First-principles data

| Compound | Symmetry | Theory | Remark | Top optical phonon [cm⁻¹] |
|---|---|---|---|---|
| Cr₃NbHf₂N₆ | #156 | PET-OMat-S (machine-learned potential) | without LO-TO splitting | 565 |